Crystal	Symmetry	System	Method	Remark	Result
Fe1 Nb8	Fmmm	(001) slab, 6.8 Å film	r2SCAN	doubtful	work function 4.7 eV
TiTaAl2	P4/mmm	-	r2SCAN	-	lattice parameter a 3.976 Å; cell length c 4.099 Å
Al1 Cu1 Mg3 Pd1 Y3	P3	neutral Mg vacancy, 27-atom cell	r2SCAN	-	mean radial displacement of the defect's first coordination shell (positive outward) -0.005 Å; maximum host-atom displacement Δr_max 0.155 Å
Cd7 S6 Se1	P1	-	HSE06	-	calculated largest spacing between adjacent energy levels near the Fermi level 1.951 eV; calculated HOMO-LUMO gap 1.951 eV
Mn1 Sn4 Te5	I4	(110) slab, 20.7 Å film	PBEsol	not the ground state	maximum local spin moment 4.322 μ_B
Pd3 Sb2	Ibam	(010) slab, 5.4 Å film	HSE06	-	work function 4.3 eV
Hf2 S8 Sn1 V1	P2/m	sheet, 2 layers	HISS	-	valence band maximum below the vacuum level 7.3 eV
Ba1 In5 Ir2	Immm	(100) slab, 6.5 Å film	r2SCAN	-	surface energy per unit area 0.9 J m⁻²